Compound	System	Method	Remark	Result
Cu(111) (clean surface)	reaction Hf(NO3)4 → HfN4O12* (with its ring open), cell footprint 0.88 nm², gas pressure set to 10 Pa	transition-state theory on rev-vdW-DF2//r2SCAN+rVV10	this method missed its lab check on sticking probabilities; an upper limit; no saddle was found; the adsorbed molecule has a nearly broken bond	log10 of the net rate per site in s⁻¹, ignoring competing reactions (150 °C) 4.1; log10 of the net rate per site in s⁻¹, ignoring competing reactions (250 °C) 4.0; log10 of the net rate per site in s⁻¹, ignoring competing reactions (350 °C) 4.0; log10 of the net rate per site in s⁻¹, ignoring competing reactions (450 °C) 3.9
non-crystalline Al2O3 with 7.2 surface OH groups per square nanometer	reaction C5H10F3OSi* + H* → C5H11F3OSi at a full inhibitor layer of (dimethylamino)dimethyl(3,3,3-trifluoropropyl)silane (bound by SiMe2(C2H4CF3)(NMe2) + H* → SiC5H10F3* + C2H7N; 1.8 per nm²), 1.11 nm² of surface per supercell	transition-state theory on HSE06-D3(BJ)//r2SCAN+rVV10	r2SCAN+rVV10 missed its lab check on layers' densities and losses; one patch of a glass that a learned potential made; the slab has a lower form	log10 of the net rate per site in s⁻¹, ignoring competing reactions (150 °C) -9.2; log10 of the net rate per site in s⁻¹, ignoring competing reactions (250 °C) -3.7; log10 of the net rate per site in s⁻¹, ignoring competing reactions (350 °C) -0.1; log10 of the net rate per site in s⁻¹, ignoring competing reactions (450 °C) 2.6
non-crystalline SiO2 with 4.1 surface OH groups per square nanometer	reaction O-H* + Hf(NMe2)4 → O-Hf(NMe2)3* + HNMe2 (Hf(NMe2)4 = tetrakis(dimethylamido)hafnium) at a full inhibitor layer of butyl(dimethylamino)dimethylsilane (bound by SiMe2(nBu)(NMe2) + H* → SiC6H15* + C2H7N; 2.1 per nm²), less one molecule per cell,, cell footprint 1.45 nm², gas pressure set to 10 Pa	transition-state theory on r2SCAN+rVV10	not checked against measurements; from a constrained structure, not a true saddle; one patch of a glass that a learned potential made; the slab has a lower form; with estimated vibrations	log10 of the net rate per site in s⁻¹, ignoring competing reactions (150 °C) 4.1; log10 of the net rate per site in s⁻¹, ignoring competing reactions (250 °C) 3.5; log10 of the net rate per site in s⁻¹, ignoring competing reactions (350 °C) 2.3
non-crystalline TiO2 with 4.1 surface OH groups per square nanometer	reaction [C6H6N]* + TiCl4 → Cl* + [C6H6N]TiCl3 at a full inhibitor layer of aniline (bound by aniline + OH* → C6H6N* + H2O; 2.7 per nm²), cell footprint 1.46 nm², gas pressure set to 10 Pa	transition-state theory on optB88-vdW//r2SCAN+rVV10	not checked against measurements; a lower path may exist; from a constrained structure, not a true saddle; in the adsorbed product the ligand only bridges to the surface; one patch of a glass that a learned potential made; the products lie above the transition state; the top may be a constrained point on the way into the layer; with estimated vibrations	log10 of the net rate per site in s⁻¹, ignoring competing reactions (150 °C) -7.0; log10 of the net rate per site in s⁻¹, ignoring competing reactions (250 °C) -2.2; log10 of the net rate per site in s⁻¹, ignoring competing reactions (350 °C) 0.9
amorphous Si3N4 surface with 4.3 NH2 nm⁻² and 4.3 NH nm⁻²	reaction N-H* + HfCl4 → N-HfCl3* + HCl at a full inhibitor layer of benzenethiol (bound by PhSH + NH2* → C6H5S* + NH3; 3.4 per nm²), cell footprint 1.16 nm², gas pressure set to 10 Pa	transition-state theory on HSE06-D3(BJ)//r2SCAN+rVV10	not checked against measurements; its edge-sharing tetrahedra may be unusually reactive; one patch of a glass that a learned potential made; the slab has a lower form; with estimated vibrations	log10 of the net rate per site in s⁻¹, ignoring competing reactions (150 °C) -15.1; log10 of the net rate per site in s⁻¹, ignoring competing reactions (250 °C) -12.6; log10 of the net rate per site in s⁻¹, ignoring competing reactions (350 °C) -10.9
W(110) (clean surface)	reaction [C3H7O]* + HfCp(NMe2)3 → NMe2* + [C3H7O]Hf(C5H5)(NMe2)2 (HfCp(NMe2)3 = (cyclopentadienyl)tris(dimethylamido)hafnium) at a full inhibitor layer of isopropanol (bound by iPrOH → C3H7O* + ½ H2; 4.0 per nm²), cell footprint 1.48 nm², gas pressure set to 10 Pa	transition-state theory on r2SCAN+rVV10	not checked against measurements; a structure isn't fully relaxed; an inhibitor lifts off the surface, over an unknown barrier; an upper limit; from a constrained structure, not a true saddle; the final products' energy is unknown; the true top may be higher; with estimated vibrations	log10 of the net rate per site in s⁻¹, ignoring competing reactions (150 °C) -28.4; log10 of the net rate per site in s⁻¹, ignoring competing reactions (250 °C) -24.4; log10 of the net rate per site in s⁻¹, ignoring competing reactions (350 °C) -21.6
bare TiN(100)	reaction MoOCl4 → MoOCl3* + Cl*, 1.16 nm² cell, gas at 10 Pa	transition-state theory on r2SCAN+rVV10	this method missed its lab check on sticking probabilities; other bonds change too; the adsorbed molecule has a nearly broken bond; the product can fall back, so it assumes a further step that takes 1 s	log10 of the net rate per site in s⁻¹, ignoring competing reactions (150 °C) 3.4; log10 of the net rate per site in s⁻¹, ignoring competing reactions (250 °C) 2.8; log10 of the net rate per site in s⁻¹, ignoring competing reactions (350 °C) 2.3; log10 of the net rate per site in s⁻¹, ignoring competing reactions (450 °C) 2.0
clean (110)-oriented NiAl surface	reaction HfCl4 → HfCl3* + Cl*, cell footprint 0.92 nm², gas pressure set to 10 Pa	transition-state theory on r2SCAN+rVV10	this method missed its lab check on sticking probabilities; the product can fall back, so it assumes a further step that takes 1 s	log10 of the net rate per site in s⁻¹, ignoring competing reactions (150 °C) -2.8; log10 of the net rate per site in s⁻¹, ignoring competing reactions (250 °C) -2.2; log10 of the net rate per site in s⁻¹, ignoring competing reactions (350 °C) -2.8; log10 of the net rate per site in s⁻¹, ignoring competing reactions (450 °C) -4.1
non-crystalline HfO2 with 6.7 surface OH groups per square nanometer	reaction [C4H9S]* + Hf(MeCp)2Me(OMe) → Me* + [C4H9S]Hf(MeCp)2(OMe) (Hf(MeCp)2Me(OMe) = methoxo(methyl)bis(methylcyclopentadienyl)hafnium) at a full inhibitor layer of butanethiol (bound by BuSH + OH* → C4H9S* + H2O; 3.3 per nm²), cell footprint 1.19 nm², gas pressure set to 10 Pa	transition-state theory on rev-vdW-DF2//r2SCAN+rVV10	not checked against measurements; one patch of a glass that a learned potential made; with estimated vibrations	log10 of the net rate per site in s⁻¹, ignoring competing reactions (150 °C) -15.3; log10 of the net rate per site in s⁻¹, ignoring competing reactions (250 °C) -13.2; log10 of the net rate per site in s⁻¹, ignoring competing reactions (350 °C) -11.8
hydroxylated monoclinic ZrO2 (-111) surface with a bridging OH density of 4.5 nm⁻²	reaction O-H* + HfCl4 → O-HfCl3* + HCl at a full inhibitor layer of acetylacetone (enol) (bound by Hacac + OH* → C5H7O2* + H2O; 3.0 per nm²), less one molecule per cell,, cell footprint 1.33 nm², gas pressure set to 10 Pa	transition-state theory on r2SCAN+rVV10	not checked against measurements; a lower path may exist; from a constrained structure, not a true saddle; the reference layer relaxed to a lower form; the top may be a constrained point on the way into the layer; with estimated vibrations	log10 of the net rate per site in s⁻¹, ignoring competing reactions (150 °C) 2.3; log10 of the net rate per site in s⁻¹, ignoring competing reactions (250 °C) 3.9; log10 of the net rate per site in s⁻¹, ignoring competing reactions (350 °C) 4.1
Ru(0001) (clean surface)	reaction HfI4 → HfI4* (between the inhibitors) at a full inhibitor layer of bis(dimethylamino)dimethylsilane (bound by SiMe2(NMe2)2 → SiC6H17N2* + ½ H2; 1.9 per nm²), cell footprint 1.57 nm², gas pressure set to 10 Pa	transition-state theory on rev-vdW-DF2//r2SCAN+rVV10	not checked against measurements; from a constrained structure, not a true saddle; the inhibitors move aside, over an unknown barrier; the top may be a constrained point on the way into the layer; with estimated vibrations	log10 of the net rate per site in s⁻¹, ignoring competing reactions (150 °C) -7.0; log10 of the net rate per site in s⁻¹, ignoring competing reactions (250 °C) -5.9; log10 of the net rate per site in s⁻¹, ignoring competing reactions (350 °C) -5.2
bare Mo(110)	reaction MoOF4 → MoOF3* + F* at a full inhibitor layer of aniline (bound by aniline → C6H6N* + ½ H2; 2.6 per nm²), 1.54 nm² cell, gas at 10 Pa	transition-state theory on rev-vdW-DF2//r2SCAN+rVV10	not checked against measurements; each molecule is taken to wait as the bound ion; its electronic state is in doubt; the adsorbed precursor is ionized, so this holds only at about one per cell; the inhibitors move aside, over an unknown barrier; the product can fall back, so it assumes a further step that takes 1 s; the top may be a constrained point on the way into the layer; with estimated vibrations	log10 of the net rate per site in s⁻¹, ignoring competing reactions (250 °C) -4.6; log10 of the net rate per site in s⁻¹, ignoring competing reactions (400 °C) -5.8; log10 of the net rate per site in s⁻¹, ignoring competing reactions (550 °C) -7.1
amorphous Ta2O5 with 4.7 OH per nm²	reaction [C4H12NSi]* + Ru(tmm)(CO)3 → [C4H12NSi]Ru(tmm)(CO)2* + CO (Ru(tmm)(CO)3 = tricarbonyl(trimethylenemethane)ruthenium) at a full inhibitor layer of bis(dimethylamino)dimethylsilane (bound by SiMe2(NMe2)2 + H* → SiC4H12N* + C2H7N; 3.1 per nm²), 1.27 nm² cell, gas at 10 Pa	transition-state theory on HSE06-D3(BJ)//r2SCAN+rVV10	not checked against measurements; an unconfirmed saddle; one patch of a glass that a learned potential made; the slab has a lower form; with estimated vibrations	log10 of the net rate per site in s⁻¹, ignoring competing reactions (150 °C) -18.6; log10 of the net rate per site in s⁻¹, ignoring competing reactions (250 °C) -15.2; log10 of the net rate per site in s⁻¹, ignoring competing reactions (350 °C) -12.9